Within RPBE at r2SCAN's lattice, the C(Si)-Cl(i) complex in diamond cubic silicon (space group Fd-3m, no. 227) (charge +1, C1 symmetry, local vibrational mode: the 3rd highest of 3) is found to have a harmonic vibrational frequency (64-site supercell, single k-point) of 580 cm-1.
Within ωB97X-D3(BJ), gaseous SiClBrI (name: bromochloroiodosilyl radical) is found to have a harmonic frequency ω_1 (of 6 modes, lowest first) of 94 cm-1, a harmonic frequency ω_2 (of 6 modes, lowest first) of 123 cm-1, a harmonic frequency ω_3 (of 6 modes, lowest first) of 179 cm-1, a harmonic frequency ω_4 (of 6 modes, lowest first) of 351 cm-1, a harmonic frequency ω_5 (of 6 modes, lowest first) of 471 cm-1 and a harmonic frequency ω_6 (of 6 modes, lowest first) of 571 cm-1.
Ge on Si's site next to interstitial H in alpha-quartz SiO2 (space group P3221) (charge -1, C1 symmetry, local vibrational mode: the 2nd highest of 2, a bend or wag of H across its bond to O, in a phonon gap) was studied in RPBE at r2SCAN's lattice (remark: its lab check passed, but had no case like this; the structure may be metastable in r2SCAN), where its harmonic frequency equals 949 cm-1.
Within PBEsol at r2SCAN's lattice, Be on C's site next to interstitial H in C (space group Fd-3m) (charge -1, Cs symmetry, local vibrational mode: the highest of 3) is found to have a harmonic frequency of 2694 cm-1.
gaseous InOCl⁻ (doublet, anion of: chlorooxoindium) was studied in ωB97X-D3(BJ), where its harmonic frequency ω_1 (of 3 modes, lowest first) equals 97 cm-1, its harmonic frequency ω_2 (of 3 modes, lowest first) equals 238 cm-1 and its harmonic frequency ω_3 (of 3 modes, lowest first) equals 507 cm-1.
gaseous SiHFI⁺ (singlet, cation of: fluoroiodosilyl radical) was studied in ωB97X-D3(BJ), where its harmonic frequency ω_1 (of 6 modes, lowest first) equals 214 cm-1, its harmonic frequency ω_2 (of 6 modes, lowest first) equals 462 cm-1, its harmonic frequency ω_3 (of 6 modes, lowest first) equals 528 cm-1, its harmonic frequency ω_4 (of 6 modes, lowest first) equals 804 cm-1, its harmonic frequency ω_5 (of 6 modes, lowest first) equals 1031 cm-1 and its harmonic frequency ω_6 (of 6 modes, lowest first) equals 2358 cm-1.
Interstitial N in monoclinic HfO2 (space group P21/c) (charge +1, C1 symmetry, local vibrational mode: the only one) was studied in PBEsol at r2SCAN's lattice (remark: its lab check passed, but had no case like this), where its harmonic frequency equals 865 cm-1.
The band of the symmetric N-H stretch of hydrogen-bonded NH2 bonded to Si (mixed with the antisymmetric N-H stretch of weakly hydrogen-bonded NH2 bonded to Si; one mode per cell) on a-Si3N4 with 4.3 NH2 sites/nm² and 4.3 NH sites/nm² (A_cell = 1.2 nm²) was studied in r2SCAN+rVV10 (remark: such values missed their lab check in r2SCAN+rVV10; one small patch, and a learned potential made the glass), where its harmonic vibrational frequency equals 3522 cm-1 and its harmonic wavenumber with deuterium substituted for hydrogen equals 2546 cm-1.
Within DFT (r2SCAN), the Ge(Ga)-N(i) complex in wurtzite gallium nitride (charge 0, Cs symmetry, local vibrational mode: the 3rd highest of 5) is found to have a harmonic frequency of 858 cm-1 and a harmonic LVM frequency (defect nitrogen as ¹⁵N instead of ¹⁴N) of 833 cm-1.
The band of the bend of GeH bonded to three Ge (2 modes per cell) at the reacting site after the step SiH3* → SiH* + H2(g) (at two bonded surface atoms (Ge-SiH3 and Ge-H)) on Ge(110) surface with all other sites capped by H (A_cell = 1.4 nm²) was studied in r2SCAN+rVV10 (remark: the product may have lower forms), where its intensity-weighted average harmonic wavenumber equals 572 cm-1 and its harmonic wavenumber with deuterium substituted for hydrogen equals 408 cm-1.
The band of the O-H stretch of OH bonded to Al (7 modes per cell) on hydroxylated α-Al2O3(0001), with 5.1 terminal OH and 5.1 bridging OH per nm² (1.4 nm² cell) was studied in rev-vdW-DF2 (remark: such values missed their lab check in r2SCAN+rVV10), where its intensity-weighted average harmonic wavenumber equals 3752 cm-1.
Within DFT (r2SCAN), the P(Si)-H(i) complex in zircon-type hafnium silicate (charge 0, Cs symmetry, local vibrational mode: the 6th highest of 6, in a phonon gap) (remark: its lab check passed, but had no case like this) is found to have a harmonic frequency of 752 cm-1.
Within DFT (r2SCAN), the Hf(Zr)-H(i) complex in monoclinic zirconia (charge -1, C1 symmetry, local vibrational mode: the 2nd highest of 3) is found to have a harmonic frequency of 1352 cm-1 and a harmonic wavenumber with deuterium substituted for the hydrogen atom of the defect of 971 cm-1.
The V(C)-H(i) complex in 4H-silicon carbide (4H polytype, charge +3, C1 but nearly Cs symmetry, local vibrational mode: the only one) was studied in HSE06 at r2SCAN's lattice (remark: may lie within the host's longitudinal optical band), where its harmonic frequency equals 1048 cm-1.
Within ωB97X-D3(BJ), gaseous GaHI⁺ (singlet, cation of: hydridoiodogallium) is found to have a harmonic frequency ω_1 (of 4 modes, lowest first) of 328 cm-1, a harmonic frequency ω_2 (of 4 modes, lowest first) of 446 cm-1, a harmonic frequency ω_3 (of 4 modes, lowest first) of 447 cm-1 and a harmonic frequency ω_4 (of 4 modes, lowest first) of 2165 cm-1.
Within rev-vdW-DF2, the band of the symmetric Mo-O stretch of O bonded to Mo and Zn (mixed with the skeletal bend at Zn bonded to four O; one mode per cell) at the reacting site after the step O-H* + MoO2Cl2 → O-MoO2Cl* + HCl on hydroxylated wurtzite ZnO(0001) surface at a bridging OH coverage of 5.6 nm⁻² (A_cell = 1.1 nm²) (remark: such values missed their lab check in r2SCAN+rVV10; the slab has an unscreened polarization field; the product may have lower forms) is found to have a harmonic vibrational frequency of 819 cm-1.